First-principles data

V5Te4 (vanadium telluride) [C2/m, No. 12], absolute temperature 300 K / r2SCAN / cubic forces at classical thermal displacements percent of harmonic: 16 / four phonon percent of heat carrying phonons scattering: 3 / tunnelling percent of conductivity: 1
potassium octafluorotantalate [P6_3mc, No. 186] / r2SCAN / mean phonon frequency (K): 131 cm-1 / mean phonon frequency (Ta): 190 cm-1 / mean phonon frequency (F): 299 cm-1